crystal	case	method	remark	enthalpy at 298 K relative to the separated reactants [kJ/mol]
reactant complex of the gas-phase ligand exchange NiCl2 + SiH3N(CH3)2 → Ni(N(CH3)2)Cl + SiH3Cl	2S+1 = 3	ωB97M-V//ωB97X-D3(BJ)	not checked against measurements	-121.2
post-reaction complex for the gas-phase ligand metathesis Ta(CH3)3I2 + Al(CH3)3 → Ta(CH3)4I + Al(CH3)2I	S = 0	PBE0-D3(BJ)//ωB97X-D3(BJ)	not checked against measurements	-66.2
the product complex of the gas-phase protolysis Ta(CH3O)4(OH) + H2O → Ta(CH3O)3(OH)2 + CH3OH	singlet	PBE0-D3(BJ)//ωB97X-D3(BJ)	not checked against measurements	-38.2
post-reactive complex in the gas-phase reaction of NbH3Cl2 with H2 to give NbH4Cl and HCl	S = 0	ωB97M-V//ωB97X-D3(BJ)	not checked against measurements	147.5
reactant complex of the gas-phase protolysis TaH3Cp2 + CH3C(O)OH → TaH3(CH3C(O)O)Cp + CpH	S = 0	PBE0-D3(BJ)//ωB97X-D3(BJ)	not checked against measurements	-39.1
intermediate of the gas-phase ligand exchange Mo((CH3)3CN)2Cl2 + AlH3 → MoH((CH3)3CN)2Cl + AlH2Cl	singlet spin state, old bonds retained alongside the new	ωB97M-V//ωB97X-D3(BJ)	not checked against measurements	-124.3
the reactant complex of the gas-phase ligand exchange WO(CH3)3F + Al(CH3)3 → WO(CH3)4 + Al(CH3)2F	singlet	PW6B95-D3(BJ)//ωB97X-D3(BJ)	not checked against measurements	-83.1
reactant complex of the gas-phase abstraction Ni(Me-amd)2 + OH → Ni(CH3NC(CH3)NCH2)(Me-amd) + H2O	doublet; Me-amd: N,N'-dimethylacetamidinate	PBE0-D3(BJ)//ωB97X-D3(BJ)	not checked against measurements	-156.4
an intermediate of the gas-phase protolysis Ta(OH)2I3 + H2O → Ta(OH)3I2 + HI	singlet, whose only reacting bonds are the old H-O and the new Ta-O	PBE0-D3(BJ)//ωB97X-D3(BJ)	not checked against measurements	-25.8
reactant complex of the gas-phase ligand exchange Sc(Me-amd)Cp2 + BH3 → ScHCp2 + BH2N(C(CH3)(NCH3))(CH3)	singlet; Me-amd: N,N'-dimethylacetamidinate	PW6B95-D3(BJ)//ωB97X-D3(BJ)	not checked against measurements	-104.5
reactant complex of the gas-phase protolysis Ru(Me-amd)2(CO)2 + HN(CH3)2 → Ru(N(CH3)2)(Me-amd)(CO)2 + HMe-amd	singlet; HMe-amd: N,N'-dimethylacetamidine, Me-amd: N,N'-dimethylacetamidinate	ωB97M-V//ωB97X-D3(BJ)	not checked against measurements	-45.4
gas-phase Zr(CH3)2Cl2···Al(CH3)3 adduct formed prior to ligand exchange to Zr(CH3)3Cl and Al(CH3)2Cl	S = 0	ωB97M-V//ωB97X-D3(BJ)	not checked against measurements	-77.1